With r2SCAN+SOC, we obtain for MnRhP₂ (Pmc2₁, No. 26) an orbital moment μL of Mn for spins parallel to the a axis of 0.023 μB and a Mn orbital moment for magnetization along the b axis of 0.021 μB.